Computed values

Pd2BaCTe (P4mm) (-3% biaxial strain in the (001) plane, other dimensions held) was studied in DFT-PBEsol, where its N(E) within ~0.2 eV of E_F equals 0.369 states/eV per atom, its E(ε) − E(0) equals 22.96 meV atom⁻¹ and its ⟨σ_∥⟩ (tension positive) equals -6.437 GPa. ordered Hf0.5Ti0.5NbC2 (C2/m) (-1.5% biaxial strain in the (100) plane) was studied in r2SCAN+rVV10, where its N(E) within ~0.2 eV of E_F equals 0.309 states/eV per atom. Within WC, L1₁-ordered CuPt is found to have a N(E) within ~0.2 eV of E_F of 0.444 states/eV per atom and a Fermi velocity averaged over the Fermi surface of 7.144 10⁵ m/s. Within LAK, Be3SbBi (Pmm2) is found to have a N(E) within ~0.2 eV of E_F of 0.110 states/eV per atom.